Simulation summary

SiO2 (amorphous, dried, strained exposed Si, 1.4 free OH/nm²), reaction HfCl4 → HfCl3* + Cl* at a full inhibitor layer of aniline (bound by aniline → C6H6N* + H*; 1.4 per nm²), surface cell area 1.45 nm² / HSE06-D3(BJ)//r2SCAN+rVV10 (remark: not checked against measurements; an unconfirmed saddle; one patch of a glass that a learned potential made; the slab has a lower form) / ΔE_TS (vs. separated reactants) 0.02 eV / ΔE‡ (from the adsorbed state) 1.34 eV / increase in TS energy caused by the inhibitor, relative to the uninhibited surface, each at its best site 1.11 eV